DFT results

CoCl2 [C2/m]
functional: r²SCAN0
largest spin moment on one atom: 2.729 μB
experiment: CoCl2 (rhombohedral, R-3m): ordered moment = 3.1 μB (for Co, neutron diffraction)

monoclinic Al1 As4 Ga2 In1 [#8]
functional: PET-OMat-S (machine-learned potential)
volume: 25.1 Å³ per atom